Task: estimate the r²SCAN result for Cm$_6$NiSb$_2$ (Immm).
Answer: mass per unit volume 11.75 g/cc, E$_{compound}$ − E$_{competing}$ phases 88 meV/atom, E$_{coh}$ 4.18 eV atom⁻¹ and N(E$_F$) 0.65 per eV per atom

Q: What does rev-vdW-DF2 give for SnSiSe3 (Cc)?
A: The mass per unit volume is 4.38 g/cc and the E$_{compound}$ − E$_{competing}$ phases is 44 meV/atom.

Q: What does r²SCAN give for ZnCoFe$_2$V$_2$O$_{10}$ (Pmn2$_1$)?
A: The maximum atomic magnetic moment μ$_{max}$ is 3.80 Bohr magnetons, the magnetization is 0.00 T and the lowest energy among non-FM spin configurations, referenced to FM is -82 meV per magnetic atom.

Q: What does r2SCAN+rVV10 give for SiAs$_2$Se$_5$ (P6$_3$/mmc)?
A: The mass per unit volume is 4.91 g/cc, the E$_{compound}$ − E$_{competing}$ phases is 126 meV/atom, the E$_{coh}$ is 3.20 eV atom⁻¹ and the N(E$_F$) is 0.10 per eV per atom.

Q: What does r2SCAN+U give for Pt$_2$CrTiO$_6$ (Pm)?
A: The unsigned degree of spin polarisation at E$_F$ is 34 %.

Q: What does PBEsol give for Ti$_2$CrZnAl$_4$ (P4/mmm)?
A: The V/N is 14.6 Å³ per atom.

Task: estimate the r2SCAN+rVV10 result for La$_2$NiSnS$_6$ (C2/m).
Answer: V/N 22.5 Å³ per atom

Task: estimate the r²SCAN result for AlMo$_4$N$_5$ (P3m1).
Answer: V/N 9.7 Å³ per atom

Q: What does PBEsol+DMFT at 600 K with a fixed double counting give for Co7Ge (Im-3m) (double counting: fixed, bands: pbesol, kelvin: 600)?
A: The magnetic-ion character at the poorer band edge in DMFT, set to 0 if gapless or if a wide band determines the gap is 0.00 %.

Task: estimate the r²SCAN result for the (10-10) surface plane of W$_2$Be$_2$C$_3$ (P6$_3$/mmc).
Answer: electron work function 3.88 eV

Task: estimate the r²SCAN result for In$_2$Ga$_4$O$_9$ (P-3c1).
Answer: net magnetic moment μ 0.00 μB per atom

Q: What does r2SCANh give for Y$_3$ScP$_4$ (R-3m)?
A: The V/N is 21.8 Å³ per atom.